Calculated properties

Calculations on Ca4ZnGa [P4/mmm] with DFT-r2SCAN yield a magnetization M of 0.08 μ_B/atom. With DFT-r2SCAN, we obtain for Fe3MoTi4 [P4/mmm] a magnetization M of 0.00 μ_B/atom. Calculations on Sr3ScNb2O9 [P-3m1] with DFT-r2SCAN yield a magnetization M of 0.00 μ_B/atom. With DFT-r2SCAN, we obtain for AmB2O4Cl [P-1] a magnetization M of 0.75 μ_B/atom. With r2SCAN+U, we obtain for MnCa2O4 [I4/mmm] a magnetization M of 0.00 μ_B/atom. With r2SCAN+rVV10, we obtain for Bi4EuSr [Amm2] a magnetization M of 0.00 μ_B/atom. Calculations on PuSrCs2O4 [P2/m] with DFT-r2SCAN yield a magnetization M of 0.00 μ_B/atom. With DFT-r2SCAN, we obtain for PuAgLiS3 [P2_1/m] a magnetization M of 0.00 μ_B/atom.